Calculations on ScGaAlN3 (space group P3m1) with PBEsol yield an elastic constant C13 of 93.93 GPa, an elastic constant C33 of 504.9 GPa, an elastic constant C44 of 118.4 GPa, a Poisson's ratio (Hill average) of 0.244, a longitudinal speed of sound in a polycrystal of 8.947 km/s and a transverse speed of sound in a polycrystal of 5.204 km/s. Calculations on Al4SSeTe2 (space group P3m1) with PBE+D3(BJ) yield an elastic constant C13 of 11.57 GPa, an elastic constant C33 of 33.43 GPa, an elastic constant C44 of 9.38 GPa and a Poisson's ratio (Hill average) of 0.250.